Calculated properties

harmonic transition-state theory on r2SCAN+rVV10//rev-vdW-DF2 run on bond scission of adsorbed HCOO that gives CO2* and H* on molybdenum (111) (remark: the same calculation in rev-vdW-DF2 missed its lab check on barriers; the path may rise further; only an estimate, as no saddle converged) finished: log10(k_f/s⁻¹) at 200 °C = 7.8, log10(k_f/s⁻¹) at 300 °C = 8.6, log10(k_f/s⁻¹) at 400 °C = 9.1, 300 °C reverse rate constant per site at unit coverages, log10(k/s⁻¹) = 4.2
harmonic transition-state theory on r2SCAN+rVV10//rev-vdW-DF2 run on reaction cod* → cyclo[CCH2CH2CHCHCH2CH2CH]* + H* on Rh(211), cod: 1,5-cyclooctadiene (remark: the same calculation in rev-vdW-DF2 missed its lab check on barriers; the slab's lower magnetic state isn't used) finished: log10(k_f/s⁻¹) at 200 °C = 9.8, log10(k_f/s⁻¹) at 300 °C = 10.3, log10(k_f/s⁻¹) at 400 °C = 10.6, 300 °C reverse rate constant per site at unit coverages, log10(k/s⁻¹) = 6.2, log10 of the fraction of gas-phase collisions with the surface that lead to reaction at 300 °C = 0.0
harmonic transition-state theory on optB88-vdW//rev-vdW-DF2 run on reaction Ir(acac)3* → Ir(CH3C(O)CC(CH3)O)(acac)2* + H* on Ir(111) precovered with 1.9 acac per nm², 1.61 nm² cell, acac: acetylacetonate (remark: the same calculation in rev-vdW-DF2 missed its lab check on clean surfaces' barriers; the barrier may be too high, as the path starts above the reactants' lowest state; may be too fast, as any rise to the separated fragments isn't counted) finished: log10(k_f/s⁻¹) at 200 °C = -1.0, log10(k_f/s⁻¹) at 300 °C = 0.9, log10(k_f/s⁻¹) at 400 °C = 2.2
harmonic transition-state theory on rev-vdW-DF2 run on reaction Ru(EtCp)(dmpd)* → Ru(EtCp)* + dmpd* on Ru(0001) precovered with 5.0 O per nm², 1.59 nm² cell, dmpd: 2,4-dimethylpentadienyl (remark: this method missed its lab check on clean surfaces' barriers; the barrier may be too high, as the path starts above the reactants' lowest state; the path may rise further; only an estimate, as no saddle converged; may be too fast, as any rise to the separated fragments isn't counted) finished: log10(k_f/s⁻¹) at 200 °C = -7.2, log10(k_f/s⁻¹) at 300 °C = -3.9, log10(k_f/s⁻¹) at 400 °C = -1.6, log10(reaction probability per collision from the gas) at 300 °C, site blocking by the layer ignored = -8.1
harmonic transition-state theory on rev-vdW-DF2 run on the reaction CHNH* → CNH* + H* on Si-terminated hexagonal MoSi2(10-11) (remark: this method missed its lab check on barriers) finished: log10(k_f/s⁻¹) at 200 °C = -0.6, log10(k_f/s⁻¹) at 300 °C = 1.9, log10(k_f/s⁻¹) at 400 °C = 3.6, 300 °C reverse rate constant per site at unit coverages, log10(k/s⁻¹) = 4.5